DFT results

ruthenium aluminide (Pm3̄m, no. 221), argon trapped by the aluminum vacancy, Ar next to 7 Al and 7 Ru, one Ru atom moved from its own site to a site of Al; r2SCAN+rVV10 on rescaled r2SCAN geometries (remark: not checked against measurements; the small cell strains the interstitial, raising its energy; the lone vacancy reconstructs, with one Ru atom moved from its own site to a site of Al); ZPE-uncorrected E_bind(Ar_i–vacancy) with attraction taken as positive: 5.94 eV; energy released when the vacancy captures an interstitial Ar atom (positive if exothermic, with r²SCAN zero-point correction): 5.96 eV
scandium trialuminide (Pm3̄m, no. 221), argon trapped by the aluminum vacancy, Ar next to 4 Sc and 8 Al; PBEsol on rescaled r2SCAN geometries (remark: not checked against measurements; the small cell strains the interstitial, raising its energy); ZPE-uncorrected E_bind(Ar_i–vacancy) with attraction taken as positive: 3.99 eV; energy released when the vacancy captures an interstitial Ar atom (positive if exothermic, with r²SCAN zero-point correction): 3.99 eV
NiAl (Pm-3m), Ar trapped at a vacancy of Ni, Ar next to 8 Al and 6 Ni; RPBE on rescaled r2SCAN geometries (remark: not checked against measurements; the small cell strains the interstitial, raising its energy); ZPE-uncorrected E_bind(Ar_i–vacancy) with attraction taken as positive: 4.15 eV; energy released when the vacancy captures an interstitial Ar atom (positive if exothermic, with r²SCAN zero-point correction): 4.16 eV
copper dialuminide (I4/mcm, no. 140), argon trapped by the copper vacancy, Ar next to 11 Al and 3 Cu, one Al atom moved from its own site to a site of Cu; PBEsol on rescaled r2SCAN geometries (remark: not checked against measurements; the small cell strains the interstitial, raising its energy); ZPE-uncorrected E_bind(Ar_i–vacancy) with attraction taken as positive: 1.77 eV; energy released when the vacancy captures an interstitial Ar atom (positive if exothermic, with r²SCAN zero-point correction): 1.77 eV
metallic rhodium (Fm3̄m, no. 225), Ar–vacancy complex, Ar next to 12 Rh; RPBE on rescaled r2SCAN geometries (remark: not checked against measurements; the small cell strains the interstitial, raising its energy); ZPE-uncorrected E_bind(Ar_i–vacancy) with attraction taken as positive: 6.78 eV; energy released when the vacancy captures an interstitial Ar atom (positive if exothermic, with r²SCAN zero-point correction): 6.81 eV